{"compound": "TiN", "space_group": "Fm3̄m", "system": "Fᵢ migration", "method": "PBEsol on rescaled r2SCAN geometries", "remark": "not checked against measurements", "migration energy for three-dimensional diffusion excluding zero-point energy [eV]": 1.18, "migration energy Em for three-dimensional diffusion including r2SCAN ZPE [eV]": 1.15}
{"compound": "AlRu", "space_group": "Pm3̄m", "system": "Heᵢ migration", "method": "r2SCAN", "remark": "not checked against measurements; the barrier differs much at the rougher settings that chose the path", "migration energy for three-dimensional diffusion excluding zero-point energy [eV]": 0.39, "activation barrier for 3D migration including zero-point vibrational energy [eV]": 0.39}
{"compound": "Ir", "space_group": "Fm3̄m", "system": "Oᵢ migration", "method": "r2SCAN", "remark": "this method missed its lab check on diffusivities", "migration energy for three-dimensional diffusion excluding zero-point energy [eV]": 2.54, "activation barrier for 3D migration including zero-point vibrational energy [eV]": 2.49}
{"compound": "TiB2", "space_group": "P6/mmm", "system": "H migration by the interstitial mechanism", "method": "RPBE on rescaled r2SCAN geometries", "remark": "not checked against measurements", "migration energy for three-dimensional diffusion excluding zero-point energy [eV]": 1.47, "migration energy Em for three-dimensional diffusion including r2SCAN ZPE [eV]": 1.48}
{"compound": "WC", "space_group": "P6̄m2", "system": "Oᵢ migration", "method": "PBEsol on rescaled r2SCAN geometries", "remark": "not checked against measurements; a lower path may have been missed", "migration energy for three-dimensional diffusion excluding zero-point energy [eV]": 2.80, "migration energy Em for three-dimensional diffusion including r2SCAN ZPE [eV]": 2.75}
{"compound": "NbC", "space_group": "Fm3̄m", "system": "Hᵢ migration", "method": "r2SCAN", "remark": "not checked against measurements; the barrier differs much at the rougher settings that chose the path", "migration energy for three-dimensional diffusion excluding zero-point energy [eV]": 0.54, "activation barrier for 3D migration including zero-point vibrational energy [eV]": 0.41}
{"compound": "ScAl", "space_group": "Pm-3m", "system": "H migration by the interstitial mechanism", "method": "r2SCAN", "remark": "not checked against measurements", "migration energy for three-dimensional diffusion excluding zero-point energy [eV]": 0.27, "activation barrier for 3D migration including zero-point vibrational energy [eV]": 0.30}
{"compound": "TaN", "space_group": "P6̄m2", "system": "Heᵢ migration", "method": "PBEsol on rescaled r2SCAN geometries", "remark": "not checked against measurements", "migration energy for three-dimensional diffusion excluding zero-point energy [eV]": 2.55, "migration energy Em for three-dimensional diffusion including r2SCAN ZPE [eV]": 2.52}
{"compound": "Ti", "space_group": "P63/mmc", "system": "F migration by the interstitial mechanism", "method": "PBEsol on rescaled r2SCAN geometries", "remark": "not checked against measurements", "migration energy for three-dimensional diffusion excluding zero-point energy [eV]": 1.40, "migration energy Em for three-dimensional diffusion including r2SCAN ZPE [eV]": 1.39}
{"compound": "Al₂Pt", "space_group": "Fm3̄m", "system": "Cᵢ migration", "method": "PBEsol on rescaled r2SCAN geometries", "remark": "not checked against measurements; a lower, broken-up form of the interstitial isn't counted", "migration energy for three-dimensional diffusion excluding zero-point energy [eV]": 0.84, "migration energy Em for three-dimensional diffusion including r2SCAN ZPE [eV]": 0.80}
{"compound": "NiSi", "space_group": "Pnma", "system": "H migration by the interstitial mechanism", "method": "r2SCAN", "remark": "not checked against measurements", "migration energy for three-dimensional diffusion excluding zero-point energy [eV]": 0.49, "activation barrier for 3D migration including zero-point vibrational energy [eV]": 0.48}
{"compound": "Ta", "space_group": "Im3̄m", "system": "Oᵢ migration", "method": "r2SCAN+rVV10 on rescaled r2SCAN geometries", "remark": "the same calculation in r2SCAN missed its lab check on diffusivities", "migration energy for three-dimensional diffusion excluding zero-point energy [eV]": 1.08, "migration energy Em for three-dimensional diffusion including r2SCAN ZPE [eV]": 1.06}
{"compound": "Mo", "space_group": "Im3̄m", "system": "Heᵢ migration", "method": "RPBE on rescaled r2SCAN geometries", "remark": "not checked against measurements", "migration energy for three-dimensional diffusion excluding zero-point energy [eV]": 0.06, "migration energy Em for three-dimensional diffusion including r2SCAN ZPE [eV]": 0.05}
{"compound": "RuSi", "space_group": "Pm-3m", "system": "F migration by the interstitial mechanism", "method": "r2SCAN+rVV10 on rescaled r2SCAN geometries", "remark": "not checked against measurements", "migration energy for three-dimensional diffusion excluding zero-point energy [eV]": 0.73, "migration energy Em for three-dimensional diffusion including r2SCAN ZPE [eV]": 0.70}
{"compound": "Nb", "space_group": "Im3̄m", "system": "Hᵢ migration", "method": "RPBE on rescaled r2SCAN geometries", "remark": "the same calculation in r2SCAN missed its lab check on activation energies", "migration energy for three-dimensional diffusion excluding zero-point energy [eV]": 0.15, "migration energy Em for three-dimensional diffusion including r2SCAN ZPE [eV]": 0.10}
{"compound": "Al₃Ti", "space_group": "I4/mmm", "system": "Bᵢ migration", "method": "RPBE on rescaled r2SCAN geometries", "remark": "not checked against measurements", "migration energy for three-dimensional diffusion excluding zero-point energy [eV]": 1.85, "migration energy Em for three-dimensional diffusion including r2SCAN ZPE [eV]": 1.79}